First-principles data

compound  symmetry  theory  total magnetic moment per atom [μ_B/atom]
CaSi2S5  C2/m  r2SCAN meta-GGA  0.00